DFT results

At the HSE06 level, N on C's site next to P on C's site in 4H-SiC (P63mc) (4H polytype, charge +1, spin 1/2, on the hexagonal site of C and the hexagonal site of C, about C1 symmetry, nucleus: P with 4 Si at 2.15 to 2.20 Å, part of the defect, 2.2 Å from the atom with the most spin) (remark: sensitive to the k-mesh; the isotropic part lacks core polarization) shows a ³¹P principal hyperfine coupling constant (smallest in magnitude) of 107 MHz, an intermediate-magnitude principal value of the ³¹P hyperfine tensor of 110 MHz and a largest-magnitude principal value of the ³¹P hyperfine tensor of 118 MHz.
According to HSE06, a phosphorus–gallium divacancy in GaP (charge +1, spin 1/2, about Cs symmetry, nucleus: P with 4 Ga at 2.36 to 2.38 Å, 3.86 Å from the atom with the most spin, mean of 2 alike) (remark: the isotropic part lacks core polarization) has a ³¹P principal hyperfine coupling constant (smallest in magnitude) of 15.3 MHz, an intermediate-magnitude principal value of the ³¹P hyperfine tensor of 16.3 MHz and a largest-magnitude principal value of the ³¹P hyperfine tensor of 69.1 MHz.
According to HSE06, phosphorus at the aluminum position in AlN (charge -3, spin 1/2, about C1 symmetry, nucleus: P with 1 N at 1.81 Å and 3 Al at 2.43 to 2.55 Å, part of the defect and with the most spin) (remark: this charge is never the stable one; the isotropic part lacks core polarization) has a ³¹P principal hyperfine coupling constant (smallest in magnitude) of 175 MHz, an intermediate-magnitude principal value of the ³¹P hyperfine tensor of 184 MHz and a largest-magnitude principal value of the ³¹P hyperfine tensor of 828 MHz.
According to HSE06, a silicon vacancy neighboring phosphorus at the silicon position in alpha-quartz SiO2 (charge 0, spin 1/2, about C1 symmetry, nucleus: P with 4 O at 1.45 to 1.58 Å, part of the defect, 3.87 Å from the atom with the most spin) (remark: the isotropic part lacks core polarization) has a ³¹P principal hyperfine coupling constant (smallest in magnitude) of -0.62 MHz, an intermediate-magnitude principal value of the ³¹P hyperfine tensor of -0.73 MHz and a largest-magnitude principal value of the ³¹P hyperfine tensor of 0.94 MHz.
According to HSE06, phosphorus at the silicon position in β-Si3N4 (charge -2, spin 1/2, about C1 symmetry, nucleus: P with 2 N at 1.73 to 1.76 Å, part of the defect and with the most spin) (remark: this charge is never the stable one; the isotropic part lacks core polarization) has a ³¹P principal hyperfine coupling constant (smallest in magnitude) of 56.4 MHz, an intermediate-magnitude principal value of the ³¹P hyperfine tensor of 83.5 MHz and a largest-magnitude principal value of the ³¹P hyperfine tensor of 852 MHz.